DFT results

tetragonal BaTiO3 (P4mm), Ta on Ti's site / DD-RSH-CAM (remark: the perfect host is probably unstable at 0 K; spin-orbit coupling matters here, and is left out; less sure for a partly filled d or f shell; this method missed its lab check) / (0/1+) thermodynamic transition level above the valence band edge 3.56 eV / donor ionization energy (0/1+) 0.79 eV